With strained cells' stresses (r²SCAN+rVV10), we obtain for CdZnTe2 (P-4m2) (temperature: 300, bands: hse06, carriers: electrons, doping: 19) a longitudinal (P-wave) modulus fed into AMSET of 71 GPa.
With r²SCAN+rVV10, we obtain for RbCaN (P4/nmm) a net magnetization of 0.00 μB per atom.
Calculations on Sc2GaO3(BO3) (C2/m) with DFT (PBEsol) yield a V/N of 11.1 Å3/atom.
Calculations on TiIrGe (Pnma) with r2SCAN meta-GGA yield a net magnetization of 0.00 μB per atom.
With r²SCAN+D3, we obtain for CaMg2TeBr4 (P-3m1) a ΔH_f of -1.73 eV/atom.
With HSE06, on the structure from r²SCAN+D4, of the electrons alone, at long wavelengths, we obtain for scandium oxyiodide (Pmmn) a HSE06 refractive index of 2.059 and a birefringence Δn calculated with HSE06 of 0.306.
Calculations on tungsten(V) oxytribromide (Immm) with r2SCAN meta-GGA yield a net magnetization of 0.00 μB per atom.
With r²SCAN+rVV10, averaged at 300 K, we obtain for HgZn2S3 (Imm2) an average effective mass of holes of 0.65 m0.
With optB86b-vdW, we obtain for β-niobium(V) oxynitride a net magnetization of 0.00 μB per atom.
With r2SCAN meta-GGA, we obtain for SrZr3N4 (R-3m) a shear elastic modulus of 140.9 GPa and an E of 344 GPa.
Calculations on mercury(I) tungstate (C2/c) with r2SCAN meta-GGA yield a DOS effective mass of electrons m_de of 2.02 m0, a minimum directional electron effective mass of 0.25 m0, a maximum directional electron effective mass of 3.64 m0, an energy separation to the next conduction band at the CBM of 0.36 eV, a valence-band DOS effective mass of 1.17 m0 and a minimum eigenvalue of the hole effective-mass tensor of 0.44 m0.
Calculations on NaLi2F3 (P-62m) with r²SCAN+rVV10 yield a min. optical phonon freq. (Γ point) of 41 cm⁻¹ and a max. Gamma-point phonon frequency (incl. LO/TO splitting) of 742 cm⁻¹.
With HSE06 hybrid DFT, we obtain for β-gallium monoselenide a net magnetization of 0.00 μB per atom.
Calculations on HgICl (Pmc21) with r²SCAN with spin-orbit coupling yield a VB-edge spin splitting Δ_v from r2SCAN of 97 meV, a Rashba parameter at the VBM (r2SCAN) of 0.67 eV Å, a r²SCAN VB-edge uniaxial spin fraction of 90 %, an overall uniaxial spin fraction at the valence band maximum in r²SCAN of 90 % and a spin splitting at the bottom of the conduction band with the r2SCAN meta-GGA of 27 meV.
Calculations on Tl2Pb2O3 (I213) with r²SCAN+rVV10 yield a V/N of 23.4 Å3/atom.
Calculations on Nb4CuSn2B (I4/mcm) with r2SCAN meta-GGA yield a volumetric mass density of 8.48 g/cm^3, an E_hull (compound itself excluded from the hull) of 22 meV atom⁻¹, an energy of cohesion of 5.60 eV/atom and a Fermi-level density of states of 0.37 per eV per atom.